DFT results

We ran HSE06 on r²SCAN+rVV10 geometries on a vacuum-separated ZrO2 (001) slab containing 4 cation planes and constructed from the non-centrosymmetric orthorhombic structure (space group Pca2_1) (polar axis c, with 1 × (OH⁻ added on the positive face and H⁺ added on the negative face) per 27 Å² cell) (remark: not checked against measurements; rough, as the bare film leaves this phase) and found that its reaction energy relative to the bare film per pair of charges added to the surfaces, with uptake of H2O (negative if favorable) is -0.525 eV.
When a vacuum-separated Hf0.5Zr0.5O2 (001) slab containing 6 cation planes and constructed from the non-centrosymmetric orthorhombic structure (space group Pca2_1) (polar axis c, Hf and Zr in alternate planes, with 2 H2O taken up on each face per 26 Å² cell, faces named by its polarization as cut) is calculated with r²SCAN+rVV10 (remark: this method missed its lab check; the film left that phase as it relaxed, and what it became depends on the search; rough, as the bare film leaves this phase), the mean H2O uptake energy per molecule, relative to the adsorbate-free film (negative if downhill) is -1.651 eV.
When a vacuum-separated HfO2 (001) slab containing 6 cation planes and constructed from the non-centrosymmetric orthorhombic structure (space group Pca2_1) (polar axis c, 1×2 cell, with 3 × (OH⁻ added on the positive face and H⁺ added on the negative face) per 52 Å² cell) is calculated with LDA on r²SCAN+rVV10 geometries (remark: not checked against measurements; includes the effect of the field from its faces' net charge; rough, as the bare film leaves this phase), the reaction energy relative to the bare film per pair of charges added to the surfaces, with uptake of H2O (negative if favorable) is -2.089 eV.